| crystal | space group | case | functional | result |
|---|---|---|---|---|
| VWC2 | R-3m | - | r²SCAN+SOC | density of states within about 0.2 eV of the Fermi level 0.520 states/eV per atom; mean Fermi velocity 5.721 10⁵ m/s |
| A15 SnNb3 | Pm-3n | +1% uniaxial strain along [111] | v2-sregTM | density of states within about 0.2 eV of the Fermi level 1.446 states/eV per atom |